First-principles data

Within r2SCAN meta-GGA, Mg2AgGaTe4 (I-42m) is found to have a lowest optical-branch frequency at the BZ center (negative for an imaginary mode) of 40.11 cm⁻¹. Ti2In2N (R-3m) was studied in PET-MAD-S 1.6 (machine-learned potential), where its lowest optical-branch frequency at the BZ center (negative for an imaginary mode) equals 61.04 cm⁻¹. rock-salt lead selenide (Fm-3m) ([001], [110] shear strain component = +1.8%) was studied in optB88-vdW, where its lowest optical-branch frequency at the BZ center (negative for an imaginary mode) equals 39.78 cm⁻¹. In2GaAl2N5 (R3m) was studied in DFT (PBEsol), where its lowest optical-branch frequency at the BZ center (negative for an imaginary mode) equals 60.86 cm⁻¹. YMgRh2Ge2 (P-3m1) was studied in DFT (PBEsol), where its lowest optical-branch frequency at the BZ center (negative for an imaginary mode) equals 113.1 cm⁻¹, its phonon-limited basal-plane resistivity at 300 K equals 17.18 uOhm cm, its c-axis ρ_e-ph at 300 K equals 25.60 uOhm cm, its λ_e-ph equals 0.370 and its mean free path l_e of conduction electrons at 300 K equals 6.861 nm. TaIrPtZn (I-4m2) was studied in PET-OMat-S (machine-learned potential), where its lowest optical-branch frequency at the BZ center (negative for an imaginary mode) equals 114.8 cm⁻¹. Within DFT (PBEsol), Ti4Fe (I4/m) (pressure: 6 GPa) is found to have a lowest optical-branch frequency at the BZ center (negative for an imaginary mode) of 107.1 cm⁻¹. BaZrP2O8 (P-3m1) was studied in DFT (PBEsol), where its lowest optical-branch frequency at the BZ center (negative for an imaginary mode) equals -46.71 cm⁻¹.